First-principles data

formula & case & method & remark & core-level Mo 3d5/2 binding energy (from the Fermi level, calibrated to one measured line) [eV] & core-level Mo 3d5/2 binding-energy shift (relative to the substrate's own line) [eV] & initial-state part of the Mo 3d5/2 shift (relative to the substrate's own line) [eV] & final-state (screening) part of the Mo 3d5/2 shift (relative to the substrate's own line) [eV] \\
\hline
clean (110) surface of molybdenum & surface Mo atom (bonded to 10 Mo, and to S of the adsorbate; level with the adsorbate-free surface's top heavy atom) beside intact adsorbed thiophene, adsorbed at a surface density of 0.89 × 10¹⁴ per cm² & r²SCAN ΔSCF on r²SCAN+rVV10 geometries & its lab check passed, but had no case like this; at best metastable, as a reacted form is lower & 227.72 & -0.17 & -0.04 & -0.13 \\